- Mn2Zn5Ga [Pbam], neutral point defect H_i, 32-atom supercell, referenced to the pure elements: r2SCAN meta-GGA E_form 0.68 eV
- CaFeSn3 [I4mm]: DFT (PBEsol) N(E) within ~0.4 eV of E_F 0.673 states/eV per atom, degree of spin polarisation around E_F -30.31 %, maximum local spin moment 1.190 Bohr magnetons
- PtPd2Al(101) surface [I4/mcm], 8.9 Å thick: mBEEF (remark: doubtful: it includes the strain energy of another functional's geometry) specific surface energy 1.56 J/m2
- Fr2NiHF3 [Fmm2]: r2SCAN meta-GGA E_mix (ref. Fr2NiH4 and Fr2NiF4, both I4/mmm) -25.16 meV/atom
- Cu2FeSnS4 [I-42m], (100) surface, 8.1 Å film: DFT (PBEsol) (remark: not the ground state) magnetic moment 0.50 μ_B/atom
- CuCd6InO8 [P-42m], point defect Zn_Cd (site 3 of 3), 1 of 12 replaced: r2SCAN+D4 N(E) within ~0.4 eV of E_F 0.131 states/eV per atom, degree of spin polarisation around E_F -56.50 %, net spin magnetization integrated over the cell 1.079 Bohr magnetons, maximum local spin moment 0.432 Bohr magnetons
- Ag2MoBr6 [R-3], two-dimensional (2D) nanosheet, 2-layer slab: optB86b-vdW+SOC N(E) within ~0.2 eV of E_F 0.574 states/eV per atom, maximum local spin moment 1.816 Bohr magnetons, maximum absolute local orbital moment 0.071 Bohr magnetons
- inverse spinel nickel gallate [Imma], point defect F_O (next to 3 Ga and 1 Ni), 1 of 16 replaced: N12 (remark: not the ground state; doubtful: it includes the strain energy of another functional's geometry) substitution energy E_sub 0.52 eV
- Li2Ni13Au5 [C2/m], intermediate defect pair: DFT (PBEsol) shortest Li···Li pair distance d_min 3.650 Å
- Sn6Ge14As [P1], far configuration: HSE06 hybrid DFT (remark: doubtful: it includes the strain energy of another functional's geometry) pair binding energy (negative = bound) 0.337 eV
- Sc3PtGa5(10-10) surface [P-62m], 22.9 Å thick: HSE06 hybrid DFT calculated band gap 0.00 eV
- CaMg5La4(110) surface [P4/mmm], 11.1 Å thick: SOGGA (remark: doubtful) N(E) within ~0.2 eV of E_F 1.068 states/eV per atom